First-principles data

formula & symmetry & system & method & remark & ΔE$_f$ [eV] \\
\hline
Ca2Au3InAl4 & P-4m2 & neutral Au vacancy (4-fold site), 30-atom cell, from the pure elements & r²SCAN+SOC & doubtful: it includes the strain energy of another functional's geometry & 1.88 \\
K$_2$TiWN$_4$ & I$\bar{4}$ & neutral $\mathrm{Cu_{i}}$ defect, 40-atom cell, from the pure elements & DFT (r2SCAN) & - & 2.72 \\
NaBeAs & P6$_3$/mmc & neutral $\mathrm{V_{As}}$ defect, 54-atom cell, from the pure elements & r²SCAN+D3(BJ) & doubtful: it includes the strain energy of another functional's geometry & 5.21 \\
YAlSi$_2$ & P$\bar{3}$m1 & neutral $\mathrm{V_{Si}}$ defect (3-fold site), 32-atom cell, from the pure elements & hybrid DFT (HSE06) & doubtful: it includes the strain energy of another functional's geometry & -0.31 \\
YSiTe3 & - & neutral Si vacancy in a sheet, 40-atom cell, from the pure elements & DFT-PBEsol & - & 2.80 \\
MgPd$_5$Zn$_2$ & I4/mmm & neutral $\mathrm{V_{Mg}}$ defect, 32-atom cell, from the pure elements & DFT-PBEsol & - & 3.60 \\
Sr3HfFe2O9 & P-3m1 & neutral Fe vacancy, 45-atom cell, from the pure elements & r²SCAN+rVV10 & doubtful: it includes the strain energy of another functional's geometry & 7.42 \\
Ag$_2$SnSb & P2$_1$/m & neutral $\mathrm{Ag_{Sn}}$ defect, 32-atom cell, from the pure elements & r²SCAN+SOC & doubtful: it includes the strain energy of another functional's geometry & 0.11 \\
Y3ScIr4 & P4/mmm & neutral Sc vacancy, 32-atom cell, from the pure elements & MACE-MPA-0 (machine-learned potential) & - & 4.66 \\
YNiCuZn & R3m & neutral $\mathrm{Y_{Cu}}$ defect, 32-atom cell, from the pure elements & MACE-MPA-0 (machine-learned potential) & - & 0.98 \\
Zr3Ti2Pt3 & P63/mcm & neutral Zr interstitial, 32-atom cell, from the pure elements & DFT (r2SCAN) & - & 2.88 \\
Sc$_2$GaAl$_3$N$_6$ & P3m1 & neutral $\mathrm{V_{N}}$ defect (site 6 of 6), 48-atom cell, from the pure elements & DFT (r2SCAN) & - & 4.43 \\
Nb$_4$WCr$_3$N$_4$ & Amm2 & neutral $\mathrm{V_{Nb}}$ defect (site 2 of 3), 24-atom cell, from the pure elements & MACE-MPA-0 (machine-learned potential) & - & 2.48 \\
Co2Al3Si & Fd-3m & neutral Al-on-Si antisite, 24-atom cell, from the pure elements & r²SCAN+rVV10 & - & 0.19 \\
CaZrCu$_2$ & P4/mmm & neutral $\mathrm{Cu_{Zr}}$ defect, 32-atom cell, from the pure elements & vdW-DF2 & doubtful: it includes the strain energy of another functional's geometry & 0.35 \\
Cs$_2$CaCd$_2$Te$_4$ & C2/m & neutral $\mathrm{Ca_{Cd}}$ defect, 36-atom cell, from the pure elements & DFT (r2SCAN) & - & -1.98 \\
Y$_2$Zn$_3$Ge & Fmmm & neutral $\mathrm{V_{Y}}$ defect (next to 4 Ge and 8 Zn), 36-atom cell, from the pure elements & optPBE-vdW & doubtful: it includes the strain energy of another functional's geometry & 2.84 \\
hafnium disulphide (HfS$_2$) & Fd$\bar{3}$m & neutral $\mathrm{V_{Hf}}$ defect, 24-atom cell, S-rich & hybrid DFT (HSE06) & doubtful: it includes the strain energy of another functional's geometry & 2.89 \\
ordered Ta$_{0.5}$Nb$_{0.5}$P & Pc & neutral $\mathrm{P_{i}}$ defect, 32-atom cell, from the pure elements & PET-MAD-S 1.6 (machine-learned potential) & - & 3.59 \\
Al$_3$PSb$_2$ & P3m1 & neutral $\mathrm{V_{Al}}$ defect (site 2 of 6), 36-atom cell, from the pure elements & r²SCAN+rVV10 & - & 3.96 \\
NbPdGe & P$\bar{6}$2m & neutral $\mathrm{Ge_{Pd}}$ defect, 27-atom cell, from the pure elements & TM & doubtful: it includes the strain energy of another functional's geometry & 1.34 \\
In4Al2P3As3 & R3 & neutral As vacancy (site 1 of 3), 24-atom cell, from the pure elements & revTPSS & doubtful: it includes the strain energy of another functional's geometry & 1.75 \\
Pb$_7$Se$_3$Te$_4$ & P1 & neutral $\mathrm{V_{Te}}$ defect (site 3 of 4), 42-atom cell, from the pure elements & AM05 & doubtful: it includes the strain energy of another functional's geometry & 2.04 \\
BaCaMgAu$_2$ & I$\bar{4}$m2 & neutral $\mathrm{V_{Ba}}$ defect, 25-atom cell, from the pure elements & DFT (LDA) & doubtful: it includes the strain energy of another functional's geometry & 3.79 \\
BeHg$_2$Te$_3$ & P3m1 & neutral $\mathrm{V_{Hg}}$ defect (site 1 of 4), 36-atom cell, from the pure elements & MACE-MPA-0 (machine-learned potential) & - & 0.23 \\
Y$_3$CoAl$_3$Sn$_2$ & P31m & neutral $\mathrm{Co_{Y}}$ defect, 27-atom cell, from the pure elements & PET-OMat-S (machine-learned potential) & - & 3.27 \\
CsLiTlBi & R3m & neutral $\mathrm{Bi_{i}}$ defect, 32-atom cell, from the pure elements & hybrid DFT (HSE06) & doubtful: it includes the strain energy of another functional's geometry & 0.97 \\
PbN3Cl & P2_1/m & neutral N vacancy (V_N) (site 3 of 3), 40-atom cell, from the pure elements & PET-OMat-S (machine-learned potential) & - & -0.67 \\
HfPd$_2$Au & P4/mmm & neutral $\mathrm{Pd_{Hf}}$ defect, 32-atom cell, from the pure elements & DFT-PBEsol & - & 1.73 \\
Pd$_5$CuGa$_6$ & C2/m & neutral $\mathrm{Cu_{Pd}}$ defect (site 3 of 3), 36-atom cell, from the pure elements & r²SCAN+SOC & doubtful: it includes the strain energy of another functional's geometry & 1.05 \\
Ag$_3$TiF$_7$ & R3m & neutral $\mathrm{F_{i}}$ defect, 33-atom cell, from the pure elements & DFT-PBEsol & - & -0.92 \\
BaCaIr2N2 & P-4m2 & neutral Ir vacancy, 24-atom cell, from the pure elements & PET-OMat-S (machine-learned potential) & - & 1.45 \\